[LAK] AlB2-type magnesium diboride (P6/mmm): density of states within about 0.4 eV of the Fermi level = 0.214 states/eV per atom